DFT results

formula & symmetry & method & remark & result \\
\hline
hexagonal ordered Ba0.75Sr0.25 & #194 & DFT-PBEsol & - & cell volume per atom 57.1 Å3/atom \\
monoclinic In4Au & #12 & PET-OMat-S (machine-learned potential) & without LO-TO splitting & maximum zone-center phonon frequency (no LO-TO splitting) 131 cm^-1 \\